Simulation summary

[HISS] LuFeZn4 in F-43m (remark: doubtful: the run may have ended in a false, metastable or unconverged electronic or spin state): net spin moment = 0.23 μ_B/atom
[WC] YFe in P63/mmc: formation enthalpy = 0.05 eV atom⁻¹
[DFT-PBEsol] PbZn4Se2Te3 in I-4m2: electron effective mass m* = 0.30 m₀
[RPA@PBEsol] WMn2InB4 in Pmmm (remark: doubtful: it includes the strain energy of another functional's geometry): formation enthalpy = -0.19 eV atom⁻¹